DFT results

[r2SCAN+rVV10] LiHgGaGeP4 (I-4): E_form = -0.20 eV/atom
[r²SCAN] Sr4V3O10 (I4/mmm): E_form = -3.04 eV/atom
[r2SCAN+rVV10] vanadium(IV) oxide (P63/mmc): E_form = -2.32 eV/atom [observed: VO2 (α): formation enthalpy -714.1 kJ/mol (298 K)]
[r²SCAN] Pt8GaAlGe6 (Pm): E_form = -0.59 eV/atom
[r²SCAN] YTa26C27 (Fm-3m): E_form = -0.68 eV/atom
[r2SCAN+rVV10] InNbO3 (R-3): E_form = -2.31 eV/atom
[r²SCAN] Ti3Co2Au2 (I4/mmm): E_form = -0.38 eV/atom
[r2SCAN+rVV10] gallia (P-3), no spin: E_form = -2.02 eV/atom [observed: Ga2O3 (C2/m): formation enthalpy -2.24 eV/atom (298 K)]